Simulation summary

When NiRb3O2 in P42/mnm, #136 (ferromagnetic (001) planes stacked antiferromagnetically) is calculated with r²SCAN (remark: doubtful: the run may have ended in a false, metastable or unconverged electronic or spin state), the density of states within about 0.4 eV of the Fermi energy is 0.293 states/eV per atom, the maximum local spin moment is 0.854 Bohr magnetons and the relative energy E_rel (FM-initialized state taken as zero) is 104.0 meV per Ni atom.
When La6SbBi5 in C2/m, #12 is calculated with vdW-DF, the density of states within about 0.4 eV of the Fermi energy is 0.192 states/eV per atom.